Calculated properties

Calculations on AgGaTeSe (Cc, No. 9) with r²SCAN and r²SCAN+rVV10 (remark: signs depend on the cell's orientation) yield an ionic contribution to the electro-optic coefficient r42 of -0.66 pm/V, an ionic contribution to the electro-optic coefficient r51 of 0.77 pm/V, an ionic contribution to the electro-optic coefficient r23 of -0.27 pm/V, an ionic contribution to the electro-optic coefficient r13 of 0.27 pm/V, an ionic contribution to the electro-optic coefficient r53 of 0.35 pm/V and an ionic contribution to the electro-optic coefficient r31 of -0.14 pm/V.
Calculations on Cu2GaBS4 (I-4) with DFT-r2SCAN (remark: signs depend on the cell's orientation) yield an ionic contribution to the electro-optic coefficient r51 of -0.11 pm/V, an ionic contribution to the electro-optic coefficient r13 of -0.23 pm/V, an ionic contribution to the electro-optic coefficient r41 of 0.75 pm/V and an ionic contribution to the electro-optic coefficient r63 of 0.10 pm/V.
With DFT-r2SCAN, we obtain for LiSrB3S6 (Cc) (remark: signs depend on the cell's orientation) an ionic contribution to the electro-optic coefficient r62 of -0.39 pm/V, an ionic contribution to the electro-optic coefficient r51 of -0.70 pm/V, an ionic contribution to the electro-optic coefficient r21 of -0.12 pm/V, an ionic contribution to the electro-optic coefficient r11 of 0.09 pm/V, an ionic contribution to the electro-optic coefficient r31 of -0.67 pm/V and an ionic contribution to the electro-optic coefficient r42 of 0.16 pm/V.
With DFT-r2SCAN, we obtain for Zn2GaTaN4 (Pmn21) (remark: signs depend on the cell's orientation) an ionic contribution to the electro-optic coefficient r33 of 0.04 pm/V, an ionic contribution to the electro-optic coefficient r51 of -0.48 pm/V, an ionic contribution to the electro-optic coefficient r13 of -0.32 pm/V, an ionic contribution to the electro-optic coefficient r23 of -0.13 pm/V and an ionic contribution to the electro-optic coefficient r42 of -0.17 pm/V.